DFT results

r2SCAN + spin-orbit coupling run on orthorhombic CaLaAgSe2S in No. 63 finished: valence split off energy = 0.16 eV, valence spin splitting = 0.00 meV, valence spin splitting coefficient α = 0.00 eV Å, conduction spin splitting = 0.00 meV, conduction spin splitting coefficient α = 0.00 eV Å